First-principles data

At the r2SCAN with HSE06 band edges level, lithium at an interstitial site in RhF₃ (rhodium(III) fluoride) [R-3c, #167] (in the growth limit that most favours this defect) (remark: further charges may be stable) shows an E_f(q = +1, EF = E_VBM) of -0.87 eV and an E_f(q = 0, EF = E_VBM) of 1.49 eV.
According to r2SCAN with HSE06 band edges, S on N's site in Sm2O2(CN2) [P-3m1] (in the growth that favours it most) (remark: further charges may be stable) has an E_f(q = +1, EF = E_VBM) of 1.64 eV, an E_f(q = 0, EF = E_VBM) of 4.55 eV and an E_f(q = -1, EF = E_VBM) of 7.52 eV.
At the r2SCAN+rVV10 with HSE06 band edges level, Cl on S's site in AlPS4 [P-42c] (in the growth that favours it most) shows an E_f(q = +1, EF = E_VBM) of 0.26 eV, an E_f(q = 0, EF = E_VBM) of 1.35 eV and an E_f(q = -1, EF = E_VBM) of 3.37 eV.
At the r2SCAN with HSE06 band edges level, C on N's site in cubic Hf3N4 [I-43d] (in equilibrium with the phases into which the crystal would decompose) shows an E_f(q = +1, EF = E_VBM) of 3.66 eV, an E_f(q = 0, EF = E_VBM) of 4.77 eV and an E_f(q = -1, EF = E_VBM) of 4.80 eV.
At the r2SCAN with HSE06 band edges level, chlorine replacing oxygen in ordered Hf₀.₅Ti₀.₅O₂ [P2/c, #13] (4g site at (0.24, 0.08, 0.59), under growth conditions most favorable to the defect) (remark: further charges may be stable) shows an E_f(q = +1, EF = E_VBM) of -1.27 eV.
At the r2SCAN+rVV10 with HSE06 band edges level, lithium replacing calcium in Bi₂CaBa₂ [Cmc2₁, #36] (in the growth limit that most favours this defect) shows an E_f(q = 0, EF = E_VBM) of 1.24 eV and an E_f(q = -1, EF = E_VBM) of 1.29 eV.
According to r2SCAN+rVV10 with HSE06 band edges, germanium replacing sulfur in 2H-tungsten(IV) sulfide (in the growth limit that most favours this defect) has an E_f(q = 0, EF = E_VBM) of 2.71 eV, an E_f(q = -1, EF = E_VBM) of 2.75 eV and an E_f(q = -2, EF = E_VBM) of 3.79 eV.
According to r2SCAN with HSE06 band edges, hydrogen at an interstitial site in SnTiBa₂O₆ [Fm-3m, #225] (in the growth limit that most favours this defect) (remark: further charges may be stable) has an E_f(q = +1, EF = E_VBM) of -1.34 eV, an E_f(q = 0, EF = E_VBM) of 2.28 eV and an E_f(q = -1, EF = E_VBM) of 6.98 eV.